DFT results

| Crystal | System | Theory | Remark | Result |
|---|---|---|---|---|
| organosilica glass (SiCOH) with equimolar CH3 and Si (model composition Si22C22O33H66) | reaction Si-CH3 + NH3 → Si-NH2 + CH4 of one molecule with one Si-CH3 bond, mean of representative bonds, n = 2 | r2SCAN on r2SCAN+rVV10 geometries | barely checked against measurements; the glass is a bond-switching model; probably about 0.2 eV too low, to judge by coupled cluster on molecules; the molecule may have easier ways to react | transition-state energy (relative to the free gas and the empty glass) 2.49 eV |
| hydroxylated monoclinic ZrO2 (-111) surface with a bridging OH density of 4.5 nm⁻² | reaction O-H* + MoCl5 → O-MoCl4* + HCl at a full inhibitor layer of aniline (bound by aniline + OH* → C6H6N* + H2O; 2.3 per nm²), lateral cell area: 1.33 nm² | HSE06-D3(BJ)//r2SCAN+rVV10 | not checked against measurements; from a constrained structure, not a true saddle | transition-state energy (relative to the separated reactants) -1.41 eV; activation barrier (from the adsorbed state) 1.27 eV; shift of the transition-state energy by the inhibitor (inhibited less uninhibited surface, each at its best site) 1.03 eV |
| clean TiN(100) | reaction Mo(NMe2)4 → C8H23MoN4* + H* (by C-H scission, on the surface's metal atoms; Mo(NMe2)4 = tetrakis(dimethylamido)molybdenum) at a full inhibitor layer of acetylacetone (enol) (bound by Hacac → C5H7O2* + ½ H2; 3.4 per nm²), lateral cell area: 1.78 nm² | optB88-vdW//r2SCAN+rVV10 | not checked against measurements; from a constrained structure, not a true saddle; its electronic state is in doubt | transition-state energy (relative to the separated reactants) 2.87 eV; activation barrier (from the adsorbed state) 3.62 eV; shift of the transition-state energy by the inhibitor (inhibited less uninhibited surface, each at its best site) 5.55 eV |
| β-phase Si3N4(0001) with surface group densities of 6.0 nm⁻² (NH2) and 6.0 nm⁻² (NH) | reaction N-H* + Ir(acac)3 → N-Ir(acac)2* + Hacac (first ligand exchange), 1.50 nm² slab cell | r2SCAN+rVV10 | this method missed its lab check on barriers; a structure isn't fully relaxed | transition-state energy (relative to the separated reactants) 0.89 eV |
| clean W(110) | reaction MoCl5 → MoCl4* + Cl* at a full inhibitor layer of 1,2-ethanedithiol (bound by ethanedithiol → C2H4* + 2 S* + H2; 2.0 per nm²), less one molecule per cell,, lateral cell area: 1.48 nm² | r2SCAN+rVV10 | not checked against measurements; the inhibitors move aside, over an unknown barrier | transition-state energy (relative to the separated reactants) -5.14 eV; activation barrier (from the adsorbed state) 0.37 eV; shift of the transition-state energy by the inhibitor (inhibited less uninhibited surface, each at its best site) 1.62 eV; reaction energy (from the separated reactants to the adsorbed products) -6.33 eV |
| amorphous SiO2 with 4.1 OH per nm² | reaction O-[C4H12NSi]* + Zr(NMe2)4 → O-Zr(NMe2)3* + [C4H12NSi]NMe2 (Zr(NMe2)4 = tetrakis(dimethylamido)zirconium) at a full inhibitor layer of bis(dimethylamino)dimethylsilane (bound by SiMe2(NMe2)2 + H* → SiC4H12N* + C2H7N; 2.1 per nm²), 1.45 nm² cell | HSE06-D3(BJ)//r2SCAN+rVV10 | not checked against measurements; an unconfirmed saddle; one patch of a glass that a learned potential made; the slab has a lower form | transition-state energy (relative to the separated reactants) 1.38 eV; activation barrier (from the adsorbed state) 2.16 eV |
| clean Cu(111) | reaction Si2Cl6 → Si2Cl5* + Cl* at a full inhibitor layer of butanethiol (bound by BuSH → C4H9S* + ½ H2; 6.1 per nm²), less one molecule per cell,, lateral cell area: 1.48 nm² | r2SCAN+rVV10 | not checked against measurements; the inhibitors move aside, over an unknown barrier | transition-state energy (relative to the separated reactants) 1.21 eV; activation barrier (from the adsorbed state) 1.78 eV; shift of the transition-state energy by the inhibitor (inhibited less uninhibited surface, each at its best site) 1.22 eV; reaction energy (from the separated reactants to the adsorbed products) 0.92 eV |
| amorphous SiOCN containing 11 atomic percent hydrogen (modeled as Si40O40N18C10H14) | reaction Si-N + NH3 → Si-NH2 + H-N of one molecule with one Si-N bond, mean of representative bonds, n = 3 | r2SCAN on r2SCAN+rVV10 geometries | barely checked against measurements; the glass is a bond-switching model; probably about 0.2 eV too low, to judge by coupled cluster on molecules; at some sites the attacked bond doesn't fully break; at some sites a higher saddle may lie on the way | transition-state energy (relative to the free gas and the empty glass) 3.05 eV |
| bare Ru(0001) | reaction RuO4 → RuO3* + O* at a full inhibitor layer of butanal (bound by butanal → C4H7O* + ½ H2; 3.8 per nm²), 1.57 nm² cell | r2SCAN+rVV10 | not checked against measurements; the inhibitors move aside, over an unknown barrier; the top may be a constrained point on the way into the layer | transition-state energy (relative to the separated reactants) -0.60 eV; shift of the transition-state energy by the inhibitor (inhibited less uninhibited surface, each at its best site) 4.66 eV |
| hydrogenated amorphous silicon carbonitride (a-SiCN:H, 39 at.% H, Si36N22C28H54 cell) | reaction Si-H + HCl → Si-Cl + H2 of one molecule with one Si-H bond, single typical site, bond length 1.5 Å, target Si coordination: 1 H, 1 N, 2 C, leaving H coordination: 1 Si | r2SCAN on r2SCAN+rVV10 geometries | barely checked against measurements; the glass is a bond-switching model; probably about 0.2 eV too low, to judge by coupled cluster on molecules | transition-state energy (relative to the free gas and the empty glass) 1.22 eV; activation barrier (from the molecule's lowest state beside the bond) 1.45 eV |
| amorphous Al2O3 with 7.2 OH/nm² | reaction C6H5S* + H2 → PhSH + H* at a full inhibitor layer of benzenethiol (bound by PhSH + OH* → C6H5S* + H2O; 2.7 per nm²), lateral cell area: 1.11 nm² | HSE06-D3(BJ)//r2SCAN+rVV10 | r2SCAN+rVV10 missed its lab check on layers' densities and losses; a higher saddle may lie on the way; one patch of a glass that a learned potential made; the reference surface relaxed to a lower form; the slab has a lower form | transition-state energy (relative to the separated reactants) 1.21 eV |
| amorphous HfO2 with 6.7 OH/nm² | reaction Ru(tmm)(CO)3 → Ru(tmm)(CO)2* + CO (Ru(tmm)(CO)3 = tricarbonyl(trimethylenemethane)ruthenium) at a full inhibitor layer of (dimethylamino)trimethylsilane (bound by SiMe3(NMe2) + H* → SiC3H9* + C2H7N; 2.5 per nm²), less one molecule per cell,, lateral cell area: 1.19 nm² | r2SCAN+rVV10 | not checked against measurements; an unconfirmed saddle; one patch of a glass that a learned potential made; the top may be a constrained point on the way into the layer | transition-state energy (relative to the separated reactants) 1.08 eV; activation barrier (from the adsorbed state) 1.86 eV; shift of the transition-state energy by the inhibitor (inhibited less uninhibited surface, each at its best site) 0.38 eV |
| a-Ta2O5 | reaction Ta-O + H2O → Ta-OH + H-O of one molecule with one Ta-O bond, one scissile bond of 1.85 Å selected for a low-lying transition state, with 5 O around the target Ta and 2 Ta around the leaving O, whose other bond is at 134° to it | r2SCAN+rVV10 | barely checked against measurements; a learned potential made the glass; other bonds change too; probably about 0.2 eV too low, to judge by coupled cluster on molecules; the search is unsure in glasses with a metal; the attacked bond doesn't fully break; a higher saddle may lie on the way | transition-state energy (relative to the free gas and the empty glass) -0.36 eV; activation barrier (from the molecule's lowest state beside the bond) 0.70 eV |
| amorphous Si40C44H60 (SiC:H, [H] = 42 at.%) | reaction Si-H + H2 → Si-H + H2 of one molecule with one Si-H bond, H bound to 1 Si is displaced from Si with 1 H and 3 C ligands, at a single representative 1.5 Å bond | r2SCAN+rVV10 | barely checked against measurements; the glass is a bond-switching model; other bonds change too; probably about 0.2 eV too low, to judge by coupled cluster on molecules | transition-state energy (relative to the free gas and the empty glass) 2.57 eV; activation barrier (from the molecule's lowest state beside the bond) 2.10 eV |
| a-Si2N2O | reaction Si-O + NH3 → Si-NH2 + H-O of one molecule with one Si-O bond, r(Si–O) = 1.67 Å, θ(Si–O–Si) = 89°, one bond selected for low E_product, attacked Si CN = 2 (O) + 2 (N), leaving O CN = 2 (Si) | rev-vdW-DF2 on r2SCAN+rVV10 geometries | barely checked against measurements; a learned potential made the glass; probably about 0.2 eV too low, to judge by coupled cluster on molecules; a higher saddle may lie on the way | transition-state energy (relative to the free gas and the empty glass) 2.39 eV; activation barrier (from the molecule's lowest state beside the bond) 1.81 eV |
| clean Mo(110) | reaction MoCl5 → MoCl4* + Cl* at a full inhibitor layer of methanethiol (bound by MeSH → CH3S* + ½ H2; 7.8 per nm²), lateral cell area: 1.54 nm² | r2SCAN+rVV10 | not checked against measurements; an unconfirmed saddle | transition-state energy (relative to the separated reactants) -1.33 eV |
| anatase TiO2(001) surface hydroxylated with 4.7 singly coordinated (terminal) OH per nm² | reaction O-H* + TiCl4 → O-TiCl3* + HCl (first ligand exchange), 1.28 nm² slab cell | HSE06-D3(BJ)//r2SCAN+rVV10 | r2SCAN+rVV10 missed its lab check on barriers; other bonds change too | transition-state energy (relative to the separated reactants) -0.80 eV; reverse barrier (from the adsorbed products) 0.07 eV |
| wurtzite CoO(0001) with 5.7 bridging OH per nm² (a model of cobalt's native oxide) | reaction HfCl4 → HfCl3* + Cl* at a full inhibitor layer of butanethiol (bound by BuSH + OH* → C4H9S* + H2O; 5.7 per nm²), less one molecule per cell,, 1.40 nm² cell | rev-vdW-DF2//r2SCAN+rVV10 | not checked against measurements; from a constrained structure, not a true saddle; the top may be a constrained point on the way into the layer; this method nearly closes the oxide's gap | transition-state energy (relative to the separated reactants) 0.64 eV; shift of the transition-state energy by the inhibitor (inhibited less uninhibited surface, each at its best site) 2.98 eV |